First-principles data

## amorphous Ta<sub>2</sub>O<sub>5</sub> surface with 4.7 OH groups per nm² after bis(ethylcyclopentadienyl)ruthenium reacts with O-H* to form O-Ru(EtCp)* and release ethylcyclopentadiene, reaction Ru(EtCp)* + H2 → RuH* + EtCpH, surface cell area 1.27 nm²
rev-vdW-DF2//r2SCAN+rVV10 results
remark: not checked against measurements; one patch of a glass that a learned potential made; other bonds change too; the slab has a lower form
reaction energy before product desorption, relative to the separated reactants: 0.25 eV